TiPd₁₄Ag [#123] / r2SCAN meta-GGA / unscreened free-electron (Drude) plasma energy: 4.55 eV / lowest unscreened intraband plasma energy over electric-field directions: 3.98 eV / lowest plasmon excitation energy: 7.95 eV / plasmonic figure of merit −ε′/ε″ at 633 nm: 0.61 / opaque-surface solar absorptance α_sol: 28 % / visible light transmittance of a 10 nm film: 19 %